Relaxed structures from a DFT study of these cases:
- Fe on Ga's site with added H near the interface of Si3N4 on the polar faces of GaN
- Fe on Ga's site near the interface of Si3N4 on the polar faces of GaN

They can include metastable forms and reference structures, such as a clean host or a free molecule. Learned potentials proposed many of the starting structures, and made any amorphous part.

A periodic cell (FeGa74H22N146Si50, net moment 4 μB), relaxed in HSE06:
293
Lattice="11.4786 0 0 -0.4415 11.4701 0 -0.2932 -0.2245 23.9293" pbc="T T T"
H 7.225 10.31 0.013
N 10.161 1.232 0.434
N 0.03 6.628 0.531
N 9.184 4.404 0.675
N 1.687 0.433 0.845
N 6.993 1.967 0.804
N 3.839 2.714 0.832
N 0.763 3.565 0.826
N 6.131 4.981 0.756
N 2.168 8.857 0.822
N 10.538 9.636 0.776
N 4.304 11.089 0.771
N 3.058 5.774 0.869
N 8.303 7.356 0.915
N 5.262 8.077 0.885
N 7.413 10.405 0.998
Ga 8.737 2.5 1.245
Ga 0.405 1.681 1.349
Ga 10.133 7.84 1.337
Ga 9.228 10.972 1.304
Ga 6.528 0.274 1.445
Ga 3.376 0.902 1.447
Ga 5.691 3.173 1.404
Ga 10.951 4.872 1.405
Ga 7.845 5.56 1.447
Ga 4.753 6.262 1.41
Ga 1.784 7.029 1.352
Ga 0.842 10.182 1.378
Ga 2.583 4.084 1.46
Ga 6.996 8.615 1.544
Ga 3.917 9.338 1.485
N 0.355 1.744 3.323
N 8.795 2.508 3.26
N 10.967 4.828 3.324
N 1.695 7.089 3.335
N 10.105 7.842 3.296
N 0.816 10.123 3.349
N 9.216 10.941 3.281
N 6.529 0.199 3.394
N 3.477 0.949 3.395
N 5.653 3.262 3.363
N 2.57 4.002 3.401
N 7.873 5.546 3.365
N 4.816 6.318 3.379
N 6.998 8.614 3.445
N 3.911 9.366 3.402
Ga 1.682 0.454 3.97
Ga 10.091 1.241 3.974
Ga 7.012 1.997 3.952
Ga 3.901 2.734 4.022
Ga 0.803 3.509 3.99
Ga 9.211 4.27 3.973
Ga 6.101 5.03 4.013
Ga 3.025 5.807 3.973
Ga -0.047 6.597 3.993
Ga 8.344 7.333 3.993
Ga 2.124 8.86 4.006
Ga 10.529 9.647 3.953
Ga 7.45 10.427 3.989
Ga 5.229 8.085 4.051
Ga 4.342 11.158 4.052
N 1.69 0.465 5.939
N 10.093 1.234 5.934
N 7.007 1.988 5.925
N 0.811 3.509 5.945
N 9.215 4.279 5.925
N 3.023 5.806 5.939
N -0.053 6.57 5.932
N 8.326 7.339 5.928
N 2.138 8.87 5.95
N 10.524 9.644 5.907
N 7.441 10.413 5.936
N 3.902 2.744 5.972
N 6.112 5.033 5.954
N 5.227 8.097 5.986
N 4.34 11.16 5.995
Ga 10.095 7.847 6.542
Ga 6.558 0.209 6.596
Ga 3.444 0.968 6.617
Ga 0.379 1.73 6.612
Ga 8.763 2.496 6.579
Ga 5.673 3.244 6.584
Ga 2.578 4.026 6.59
Ga 10.982 4.786 6.581
Ga 7.88 5.553 6.556
Ga 4.784 6.302 6.593
Ga 1.714 7.087 6.583
Ga 7.005 8.628 6.568
Ga 3.894 9.371 6.611
Ga 0.825 10.155 6.587
Ga 9.199 10.925 6.573
N 8.757 2.513 8.533
N 5.667 3.242 8.537
N 11 4.776 8.537
N 7.867 5.56 8.495
N 4.789 6.294 8.543
N 1.72 7.095 8.531
N 10.083 7.786 8.473
N 7.003 8.634 8.517
N 9.149 10.969 8.524
N 6.537 0.201 8.56
N 3.451 0.981 8.574
N 0.39 1.724 8.589
N 2.58 4.027 8.551
N 3.905 9.356 8.554
N 0.896 10.168 8.551
Fe 10.529 9.637 8.866
Ga 9.206 4.31 9.116
Ga 6.124 5.019 9.148
Ga -0.05 6.59 9.12
Ga 8.33 7.347 9.105
Ga 5.244 8.086 9.136
Ga 10.081 1.231 9.182
Ga 6.994 1.984 9.177
Ga 3.901 2.76 9.205
Ga 0.839 3.509 9.227
Ga 3.014 5.808 9.193
Ga 2.138 8.869 9.221
Ga 7.443 10.41 9.19
Ga 4.316 11.147 9.169
Ga 1.711 0.44 9.269
N 9.206 4.357 11.046
N 8.361 7.4 11.03
N 10.068 1.259 11.128
N 6.148 4.999 11.102
N 3.006 5.823 11.145
N -0.055 6.662 11.051
N 5.26 8.056 11.078
N 4.287 11.101 11.113
N 6.997 1.974 11.151
N 3.904 2.78 11.164
N 0.836 3.543 11.226
N 2.143 8.861 11.193
N 7.448 10.413 11.175
N 1.733 0.446 11.258
Ga 10.969 4.879 11.641
Ga 6.479 0.171 11.718
Ga 8.776 2.583 11.687
Ga 7.877 5.633 11.71
Ga 4.803 6.261 11.704
Ga 10.093 7.883 11.741
Ga 7.011 8.601 11.712
Ga 3.945 9.287 11.745
Ga 3.508 0.989 11.845
Ga 0.36 1.726 11.837
Ga 5.674 3.233 11.769
Ga 1.679 7.076 11.821
Ga 2.608 4.069 11.918
Ga 9.088 11.089 11.956
N 10.557 9.813 12.101
Ga 1.022 10.169 12.099
H 10.47 9.565 13.097
H 3.767 1.137 13.439
H 0.217 1.534 13.381
N 8.944 2.943 13.546
N 6.106 0.029 13.556
N 10.812 5.17 13.582
N 8.071 5.743 13.631
N 5.014 6.093 13.602
N 6.991 8.255 13.597
N 1.396 7.147 13.748
N 9.983 7.726 13.655
N 4.072 8.666 13.747
N 2.946 4.278 13.802
N 5.572 3.138 13.866
N 9.002 0.033 13.976
H -0.011 4.491 13.992
N 1.644 9.834 14.011
H 6.54 3.391 14.091
Si 9.161 4.558 14.072
H 4.274 9.601 14.13
Si 8.386 7.373 14.168
Si 5.499 7.597 14.196
Si -0.208 6.794 14.283
Si 4.55 4.644 14.359
H 0.464 2.642 14.475
Si 2.405 8.331 14.5
H 9.304 11.011 14.516
Si 5.584 1.35 14.584
Si 6.941 11.208 14.647
Si 8.82 1.738 14.737
N 0.564 3.386 15.168
N 7.237 1.399 15.307
Si 2.182 3.907 15.276
Si 0.93 10.599 15.286
N 1.527 0.806 15.521
N 9.216 4.315 15.739
N 10.693 10.634 15.674
N 3.378 2.739 15.846
N 4.654 0.461 15.91
N 10.102 1.834 15.916
N 5.697 7.644 15.907
N 8.464 7.839 15.866
N 6.585 10.175 15.931
N -0.386 6.764 16.027
N 4.702 4.831 16.091
Si 10.624 3.454 16.178
N 2.812 8.028 16.186
Si -0.097 0.797 16.282
Si 3.028 1.181 16.289
H 9.039 5.095 16.356
N 1.951 5.247 16.409
Si 7.038 8.586 16.44
Si 9.807 7.567 16.902
Si 4.386 7.922 16.91
N 1.297 10.024 16.919
Si 5.269 10.864 16.925
Si 4.538 3.34 16.987
H 6.408 2.042 17.063
Si 3.447 5.392 17.207
Si 0.496 5.737 17.168
Si -0.361 10.189 17.302
N 4.25 9.571 17.53
N 11.071 4.204 17.62
Si 2.519 9.153 17.612
N 5.687 2.349 17.721
H 6.816 6.044 17.843
N 2.588 1.359 17.929
N 10.303 8.904 17.935
N -0.147 0.306 18
N 9.405 6.42 18.096
N 4.072 6.692 18.108
N 6.845 0.117 18.176
N 3.502 4.001 18.205
N 7.084 8.766 18.152
H 2.041 0.618 18.339
N 0.608 6.739 18.595
H 8.739 2.138 18.685
Si 7.932 5.985 18.801
Si 2.679 2.728 18.943
Si 7.368 10.358 18.878
N 9.652 2.202 19.121
Si 10.064 3.883 19.057
Si 5.901 1.274 19.154
N 8.359 4.42 19.342
N 2.118 8.835 19.34
Si 10.366 0.678 19.42
Si 10.572 6.506 19.381
N 8.979 10.666 19.495
Si 10.109 9.291 19.636
Si 6.505 8.121 19.718
Si 4.282 6.27 19.828
Si 1.608 7.258 19.943
N 4.98 -0.074 19.951
N 1.308 3.027 19.968
N 3.826 2.284 20.116
N 10.935 4.971 20.08
N 5.432 4.897 20.177
N 7.5 6.855 20.247
N 2.57 5.855 20.274
N 9.899 7.769 20.318
N 4.9 7.92 20.272
N 6.642 9.749 20.315
N 6.402 2.474 20.365
Si 7.113 4.04 20.439
N 2.143 0.314 20.501
Si 1.131 4.653 20.614
N -0.023 9.885 20.58
Si 1.723 10.058 20.575
Si 3.776 0.724 20.798
Si 4.901 3.357 20.757
Si 4.786 9.736 20.8
N 10.995 0.929 21.134
Si 1.135 1.596 21.05
H -0.38 10.698 21.095
N 0.698 7.357 21.548
Si 8.694 7.368 21.467
H 0.153 8.216 21.497
N 3.144 9.884 21.666
Si 7.266 10.089 21.912
N 8.373 0.275 22.144
N 7.365 4.298 22.172
N 0.776 4.826 22.32
N 8.202 8.738 22.316
N 4.518 3.628 22.411
N 9.546 6.021 22.355
N 5.534 10.146 22.397
H 7.571 0.819 22.478
N 4.076 0.935 22.471
Si 9.81 1.254 22.501
N 1.678 2.298 22.533
N 10.124 3.028 22.516
H 5.49 6.113 22.558
Si -0.168 6.229 22.64
Si 8.971 4.391 22.833
Si 5.786 4.716 22.936
Si 3.428 2.401 23.042
Si 0.381 3.348 23.036
Si 4.056 10.826 22.953
H 1.934 8.635 23.732
H 10.174 9.395 23.686
H 7.959 7.288 23.836
H 5.004 7.903 23.797

A periodic cell (FeGa74H22N146Si50, net moment 4 μB), relaxed in HSE06:
293
Lattice="11.4786 0 0 -0.4415 11.4701 0 -0.2932 -0.2245 23.9293" pbc="T T T"
H 7.218 10.313 0.014
N 10.161 1.234 0.437
N 0.03 6.628 0.533
N 9.184 4.405 0.678
N 1.688 0.434 0.847
N 6.992 1.968 0.806
N 3.84 2.716 0.836
N 0.764 3.567 0.829
N 6.131 4.981 0.76
N 2.169 8.857 0.823
N 10.537 9.636 0.775
N 4.304 11.091 0.774
N 3.059 5.773 0.871
N 8.302 7.355 0.916
N 5.26 8.077 0.886
N 7.411 10.406 0.999
Ga 8.736 2.502 1.248
Ga 10.132 7.839 1.335
Ga 9.227 10.973 1.302
Ga 6.527 0.276 1.448
Ga 3.376 0.903 1.449
Ga 0.405 1.682 1.35
Ga 5.691 3.174 1.408
Ga 10.951 4.872 1.408
Ga 7.845 5.56 1.45
Ga 4.752 6.261 1.414
Ga 1.785 7.029 1.352
Ga 0.842 10.183 1.377
Ga 2.583 4.084 1.464
Ga 6.995 8.615 1.542
Ga 3.918 9.339 1.486
N 0.355 1.744 3.323
N 8.793 2.509 3.263
N 10.966 4.826 3.326
N 1.696 7.088 3.334
N 10.104 7.839 3.294
N 0.818 10.123 3.348
N 9.214 10.942 3.28
N 6.527 0.2 3.396
N 3.477 0.949 3.397
N 5.653 3.261 3.368
N 2.569 4.001 3.406
N 7.872 5.545 3.367
N 4.815 6.317 3.383
N 6.997 8.613 3.444
N 3.913 9.366 3.403
Ga 10.528 9.646 3.945
Ga 1.682 0.455 3.968
Ga 10.091 1.243 3.973
Ga 7.012 1.997 3.957
Ga 3.901 2.734 4.027
Ga 0.802 3.508 3.994
Ga 9.21 4.269 3.978
Ga 6.101 5.029 4.018
Ga 3.025 5.806 3.977
Ga -0.046 6.594 3.99
Ga 8.341 7.332 3.991
Ga 2.126 8.857 4.003
Ga 7.447 10.426 3.986
Ga 5.229 8.084 4.054
Ga 4.341 11.158 4.056
N 1.69 0.468 5.938
N 10.094 1.238 5.931
N 7.008 1.986 5.931
N 9.215 4.278 5.93
N 3.023 5.805 5.944
N -0.05 6.564 5.929
N 8.321 7.336 5.925
N 2.142 8.865 5.947
N 10.523 9.642 5.898
N 7.436 10.411 5.933
N 3.902 2.743 5.977
N 0.811 3.505 5.951
N 6.112 5.031 5.959
N 5.227 8.096 5.989
N 4.338 11.159 6
Ga 10.093 7.834 6.527
Ga 6.556 0.208 6.601
Ga 3.444 0.967 6.623
Ga 0.378 1.727 6.62
Ga 8.763 2.496 6.587
Ga 5.673 3.243 6.591
Ga 2.577 4.024 6.597
Ga 10.983 4.784 6.588
Ga 7.879 5.552 6.562
Ga 4.784 6.3 6.598
Ga 1.713 7.085 6.588
Ga 7.005 8.626 6.572
Ga 3.895 9.369 6.616
Ga 0.834 10.156 6.567
Ga 9.191 10.931 6.554
N 8.759 2.51 8.541
N 5.667 3.24 8.543
N 11.001 4.774 8.543
N 7.867 5.558 8.501
N 4.789 6.292 8.547
N 1.718 7.095 8.535
N 10.08 7.771 8.458
N 7.005 8.633 8.521
N 0.901 10.168 8.538
N 9.146 10.972 8.509
N 6.539 0.198 8.566
N 3.449 0.978 8.581
N 0.388 1.718 8.6
N 2.579 4.024 8.558
N 3.904 9.354 8.558
Fe 10.53 9.634 8.734
Ga 9.207 4.308 9.123
Ga -0.052 6.59 9.13
Ga 8.333 7.346 9.114
Ga 5.245 8.084 9.14
Ga 10.079 1.224 9.198
Ga 6.995 1.982 9.184
Ga 3.9 2.758 9.212
Ga 0.837 3.506 9.236
Ga 6.125 5.017 9.155
Ga 3.013 5.807 9.198
Ga 2.135 8.868 9.229
Ga 7.448 10.408 9.198
Ga 4.316 11.145 9.175
Ga 1.71 0.434 9.282
H 10.683 10.065 10.753
N 8.368 7.402 11.037
N 10.061 1.243 11.149
N 9.206 4.356 11.053
N 6.15 4.998 11.109
N 3.007 5.819 11.149
N -0.058 6.664 11.059
N 5.261 8.053 11.082
N 4.286 11.099 11.118
N 6.997 1.973 11.157
N 3.904 2.776 11.171
N 0.833 3.538 11.237
N 2.145 8.859 11.203
N 7.448 10.411 11.184
N 1.73 0.431 11.28
Ga 10.969 4.884 11.649
Ga 6.478 0.169 11.72
Ga 8.777 2.582 11.695
Ga 7.882 5.639 11.714
Ga 4.804 6.258 11.709
Ga 7.012 8.598 11.713
Ga 3.946 9.283 11.748
N 10.577 9.824 11.746
Ga 0.357 1.719 11.849
Ga 5.675 3.233 11.774
Ga 1.679 7.072 11.823
Ga 10.1 7.908 11.768
Ga 3.506 0.985 11.851
Ga 2.607 4.066 11.924
Ga 9.072 11.078 12.019
Ga 1.024 10.145 12.155
H 3.783 1.139 13.446
H 0.214 1.529 13.395
N 6.114 0.024 13.559
N 8.947 2.95 13.555
N 10.809 5.192 13.589
N 8.085 5.765 13.634
N 5.019 6.094 13.607
N 6.991 8.268 13.603
N 9.993 7.785 13.659
N 2.949 4.28 13.806
N 1.4 7.149 13.751
N 4.071 8.669 13.753
N 5.576 3.138 13.872
N 9.019 0.018 13.989
H -0.008 4.521 14.004
N 1.632 9.832 14.026
H 6.544 3.39 14.096
Si 9.164 4.571 14.078
H 4.275 9.603 14.135
Si 8.4 7.4 14.166
Si 5.503 7.6 14.201
Si -0.213 6.825 14.282
Si 4.553 4.646 14.363
H 0.46 2.651 14.475
Si 2.406 8.328 14.507
H 9.318 10.993 14.538
Si 5.585 1.347 14.582
Si 8.826 1.743 14.744
Si 6.946 11.203 14.652
N 0.562 3.394 15.168
N 7.244 1.394 15.306
Si 2.182 3.912 15.278
Si 0.916 10.6 15.298
N 1.526 0.808 15.528
N 9.215 4.323 15.745
N 10.686 10.645 15.693
N 4.656 0.463 15.911
N 10.104 1.841 15.924
N 3.376 2.741 15.85
N 5.697 7.646 15.913
N 8.467 7.85 15.87
N 6.586 10.177 15.938
N -0.386 6.779 16.029
N 4.703 4.832 16.095
Si 10.624 3.463 16.18
N 2.812 8.033 16.193
Si -0.096 0.806 16.296
Si 3.028 1.182 16.292
H 9.042 5.104 16.361
N 1.951 5.253 16.412
Si 7.039 8.588 16.445
Si 9.808 7.577 16.907
Si 4.387 7.926 16.915
N 1.293 10.026 16.928
Si 5.27 10.867 16.93
Si 4.537 3.342 16.99
H 6.409 2.045 17.068
Si 3.447 5.395 17.211
Si 0.496 5.747 17.167
Si -0.362 10.198 17.318
N 4.25 9.575 17.535
N 11.072 4.212 17.622
Si 2.519 9.157 17.618
N 5.686 2.351 17.724
H 6.816 6.05 17.847
N 2.594 1.359 17.934
N 10.302 8.911 17.946
N -0.143 0.316 18.015
N 9.405 6.428 18.099
N 4.072 6.695 18.112
N 6.846 0.12 18.181
N 3.502 4.003 18.209
N 7.084 8.769 18.158
H 2.049 0.617 18.345
N 0.608 6.746 18.597
H 8.735 2.145 18.699
Si 7.933 5.991 18.804
Si 2.68 2.73 18.945
Si 7.368 10.361 18.883
N 9.652 2.209 19.129
Si 10.064 3.889 19.058
Si 5.901 1.277 19.158
N 8.359 4.426 19.345
N 2.118 8.839 19.346
Si 10.365 0.685 19.43
Si 10.572 6.511 19.384
N 8.979 10.672 19.503
Si 10.108 9.295 19.646
Si 6.505 8.124 19.723
Si 4.282 6.274 19.831
Si 1.608 7.261 19.947
N 4.98 -0.071 19.956
N 1.307 3.029 19.97
N 3.825 2.288 20.121
N 10.936 4.976 20.082
N 5.431 4.9 20.181
N 2.569 5.857 20.276
N 7.5 6.858 20.252
N 9.899 7.772 20.324
N 4.899 7.923 20.276
N 6.641 9.752 20.319
N 6.402 2.478 20.367
Si 7.113 4.044 20.441
N 2.143 0.316 20.506
Si 1.131 4.655 20.616
N -0.023 9.888 20.59
Si 1.723 10.06 20.582
Si 3.776 0.728 20.802
Si 4.901 3.361 20.761
Si 4.786 9.738 20.804
N 10.995 0.932 21.141
Si 1.136 1.599 21.054
H -0.378 10.703 21.104
Si 8.694 7.37 21.472
H 0.154 8.219 21.502
N 0.699 7.359 21.552
N 3.144 9.886 21.672
Si 7.266 10.092 21.916
N 8.373 0.279 22.148
N 7.365 4.3 22.175
N 0.777 4.827 22.322
N 8.203 8.741 22.32
N 4.518 3.631 22.414
N 9.545 6.023 22.359
N 5.535 10.148 22.401
H 7.57 0.822 22.482
N 4.077 0.937 22.475
Si 9.809 1.257 22.505
N 1.679 2.301 22.536
N 10.124 3.031 22.519
H 5.493 6.115 22.563
Si -0.167 6.23 22.642
Si 8.971 4.393 22.835
Si 5.787 4.718 22.94
Si 3.429 2.404 23.045
Si 0.381 3.35 23.039
Si 4.057 10.829 22.956
H 1.935 8.635 23.733
H 10.173 9.395 23.686
H 7.957 7.284 23.837
H 5 7.9 23.797

A periodic cell (FeGa74H22N146Si50, charge -1, net moment 3 μB), relaxed in HSE06:
293
Lattice="11.4786 0 0 -0.4415 11.4701 0 -0.2932 -0.2245 23.9293" pbc="T T T"
H 7.201 10.309 0.008
N 10.16 1.232 0.432
N 0.03 6.624 0.527
N 9.182 4.403 0.676
N 1.687 0.432 0.833
N 6.99 1.964 0.8
N 3.838 2.712 0.835
N 0.763 3.564 0.827
N 6.129 4.976 0.76
N 2.168 8.854 0.818
N 10.535 9.634 0.765
N 4.302 11.087 0.772
N 3.058 5.769 0.864
N 8.297 7.351 0.908
N 5.257 8.073 0.884
N 7.405 10.402 0.99
Ga 8.733 2.499 1.256
Ga 10.128 7.835 1.329
Ga 9.222 10.969 1.298
Ga 0.405 1.677 1.353
Ga 5.691 3.169 1.415
Ga 10.95 4.869 1.413
Ga 4.749 6.258 1.42
Ga 1.784 7.026 1.355
Ga 0.841 10.181 1.374
Ga 6.526 0.274 1.454
Ga 3.371 0.899 1.453
Ga 2.582 4.082 1.469
Ga 7.844 5.558 1.455
Ga 6.992 8.612 1.543
Ga 3.915 9.336 1.489
N 0.354 1.741 3.319
N 8.791 2.507 3.262
N 10.965 4.823 3.326
N 1.695 7.084 3.33
N 10.102 7.83 3.277
N 0.817 10.12 3.336
N 9.209 10.942 3.265
N 6.524 0.199 3.396
N 3.474 0.946 3.396
N 5.651 3.258 3.37
N 2.568 3.998 3.407
N 7.871 5.542 3.367
N 4.813 6.314 3.383
N 6.995 8.61 3.439
N 3.911 9.364 3.402
Ga 10.522 9.639 3.936
Ga 1.678 0.449 3.977
Ga 10.09 1.236 3.978
Ga 7.011 1.993 3.969
Ga 3.898 2.729 4.035
Ga 0.8 3.504 4.003
Ga 9.21 4.267 3.986
Ga 6.101 5.028 4.025
Ga 3.021 5.805 3.987
Ga -0.049 6.595 3.997
Ga 8.343 7.332 3.998
Ga 2.121 8.856 4.008
Ga 7.448 10.423 3.993
Ga 5.228 8.083 4.06
Ga 4.338 11.155 4.065
N 1.687 0.465 5.935
N 10.093 1.234 5.928
N 7.008 1.984 5.936
N 9.215 4.277 5.933
N 3.023 5.802 5.947
N -0.051 6.566 5.926
N 8.321 7.336 5.921
N 2.138 8.864 5.942
N 10.512 9.633 5.865
N 7.433 10.409 5.928
N 3.902 2.739 5.981
N 0.809 3.504 5.954
N 6.113 5.029 5.962
N 5.224 8.094 5.99
N 4.334 11.158 6.005
Ga 6.558 0.201 6.611
Ga 3.435 0.961 6.637
Ga 0.375 1.719 6.627
Ga 8.769 2.49 6.597
Ga 5.674 3.241 6.598
Ga 2.575 4.022 6.603
Ga 10.984 4.792 6.596
Ga 7.884 5.558 6.57
Ga 4.784 6.3 6.604
Ga 1.708 7.089 6.593
Ga 10.095 7.852 6.562
Ga 7.008 8.626 6.576
Ga 3.887 9.366 6.626
Ga 0.81 10.15 6.588
Ga 9.202 10.917 6.578
N 8.763 2.518 8.548
N 5.673 3.245 8.549
N 11.006 4.788 8.548
N 7.872 5.57 8.506
N 1.725 7.089 8.539
N 10.088 7.814 8.456
N 7.006 8.628 8.522
N 1.03 10.181 8.521
N 9.087 10.993 8.495
N 6.525 0.2 8.572
N 3.451 0.992 8.593
N 0.389 1.725 8.604
N 2.582 4.023 8.562
N 4.79 6.289 8.552
N 3.927 9.345 8.566
Fe 10.655 9.828 8.741
Ga 9.211 4.317 9.121
Ga -0.071 6.636 9.123
Ga 8.373 7.374 9.108
Ga 5.26 8.08 9.142
Ga 10.081 1.196 9.198
Ga 7.002 1.98 9.182
Ga 3.906 2.762 9.214
Ga 0.832 3.512 9.234
Ga 6.136 5.024 9.154
Ga 3.012 5.806 9.198
Ga 2.155 8.855 9.241
Ga 7.445 10.403 9.197
Ga 4.308 11.145 9.173
Ga 1.702 0.429 9.297
H 10.685 10.064 10.723
N 8.373 7.408 11.041
N 9.209 4.361 11.055
N 6.156 5.004 11.111
N -0.054 6.67 11.062
N 5.267 8.053 11.089
N 4.287 11.102 11.124
N 10.062 1.252 11.153
N 6.999 1.975 11.161
N 3.911 2.784 11.18
N 0.834 3.543 11.239
N 3.011 5.82 11.153
N 2.158 8.856 11.219
N 7.446 10.411 11.189
N 1.747 0.447 11.313
Ga 10.971 4.894 11.639
Ga 6.484 0.167 11.715
Ga 8.781 2.586 11.691
Ga 7.89 5.649 11.707
Ga 4.808 6.26 11.708
Ga 7.019 8.6 11.714
N 10.58 9.831 11.744
Ga 3.524 0.994 11.847
Ga 5.686 3.242 11.773
Ga 1.68 7.074 11.823
Ga 10.109 7.93 11.753
Ga 3.953 9.285 11.752
Ga 0.354 1.725 11.852
Ga 2.605 4.07 11.92
Ga 9.083 11.074 11.998
Ga 1.017 10.146 12.14
H 0.199 1.554 13.401
H 3.89 1.178 13.47
N 6.107 -0.003 13.553
N 8.94 2.953 13.556
N 10.808 5.191 13.588
N 8.083 5.766 13.634
N 5.015 6.094 13.61
N 6.991 8.267 13.609
N 9.995 7.784 13.657
N 2.947 4.276 13.808
N 1.402 7.144 13.758
N 4.074 8.666 13.763
N 5.576 3.145 13.868
N 9.008 0.023 13.99
H -0.008 4.521 13.997
N 1.636 9.83 14.029
H 6.542 3.388 14.106
Si 9.161 4.572 14.073
H 4.28 9.601 14.14
Si 8.403 7.4 14.161
Si 5.504 7.598 14.201
Si -0.214 6.825 14.277
Si 4.553 4.642 14.358
Si 5.54 1.33 14.543
H 0.452 2.656 14.468
Si 2.407 8.328 14.506
H 9.307 10.995 14.53
Si 6.936 11.205 14.648
Si 8.808 1.74 14.738
N 0.558 3.39 15.173
N 7.218 1.394 15.29
Si 2.179 3.907 15.277
Si 0.914 10.597 15.296
N 1.518 0.806 15.527
N 9.212 4.327 15.743
N 10.684 10.64 15.695
N 4.642 0.449 15.91
N 10.09 1.839 15.925
N 3.369 2.734 15.852
N 5.697 7.641 15.917
N 8.468 7.85 15.871
N 6.582 10.176 15.939
N -0.386 6.777 16.029
N 4.7 4.825 16.094
Si 10.616 3.46 16.177
N 2.81 8.03 16.198
Si -0.106 0.805 16.288
Si 3.021 1.175 16.291
H 9.048 5.113 16.355
N 1.95 5.247 16.415
Si 7.038 8.587 16.441
Si 9.809 7.578 16.904
Si 4.386 7.923 16.916
N 1.295 10.032 16.932
Si 5.264 10.864 16.924
H 6.394 2.028 17.048
Si 4.534 3.334 16.984
Si 3.448 5.389 17.209
Si 0.494 5.744 17.164
Si -0.361 10.199 17.318
N 4.251 9.57 17.541
N 11.066 4.209 17.621
Si 2.519 9.155 17.615
N 5.683 2.342 17.716
H 6.815 6.048 17.844
N 2.587 1.356 17.935
N 10.305 8.91 17.947
N -0.149 0.317 18.013
N 9.404 6.429 18.099
N 4.072 6.689 18.112
N 6.846 0.117 18.179
N 3.503 3.998 18.208
N 7.086 8.766 18.157
H 2.035 0.619 18.344
N 0.607 6.741 18.597
H 8.74 2.141 18.679
Si 7.932 5.99 18.8
Si 2.678 2.727 18.944
Si 7.367 10.358 18.88
N 9.646 2.207 19.13
Si 10.062 3.887 19.055
Si 5.903 1.275 19.151
N 8.356 4.425 19.342
N 2.116 8.836 19.346
Si 10.363 0.684 19.428
Si 10.571 6.51 19.382
N 8.977 10.669 19.503
Si 10.108 9.294 19.645
Si 6.504 8.123 19.72
Si 4.281 6.271 19.829
Si 1.607 7.258 19.945
N 4.979 -0.07 19.952
N 1.303 3.027 19.967
N 3.818 2.288 20.123
N 10.933 4.974 20.08
N 5.43 4.898 20.179
N 7.499 6.857 20.25
N 2.569 5.854 20.275
N 9.899 7.77 20.323
N 4.899 7.921 20.275
N 6.639 9.752 20.317
N 6.399 2.477 20.361
Si 7.111 4.043 20.439
N 2.142 0.314 20.505
Si 1.128 4.652 20.613
N -0.023 9.886 20.59
Si 1.722 10.058 20.58
Si 3.775 0.727 20.801
Si 4.899 3.359 20.759
Si 4.785 9.739 20.801
N 10.994 0.931 21.139
Si 1.134 1.597 21.053
H -0.379 10.702 21.103
N 0.698 7.356 21.55
Si 8.693 7.368 21.469
H 0.155 8.216 21.501
N 3.144 9.885 21.669
Si 7.265 10.092 21.913
N 8.371 0.279 22.146
N 7.364 4.297 22.173
N 0.775 4.825 22.318
N 8.201 8.741 22.313
N 4.519 3.627 22.413
N 9.544 6.02 22.355
N 5.533 10.148 22.396
H 7.572 0.816 22.498
N 4.076 0.935 22.473
Si 9.808 1.256 22.508
N 1.679 2.301 22.533
N 10.124 3.031 22.516
H 5.49 6.108 22.56
Si -0.168 6.227 22.643
Si 8.97 4.39 22.837
Si 5.786 4.712 22.944
Si 3.428 2.401 23.047
Si 0.381 3.348 23.04
Si 4.056 10.827 22.957
H 1.938 8.629 23.728
H 10.172 9.394 23.676
H 7.946 7.276 23.829
H 4.996 7.894 23.796
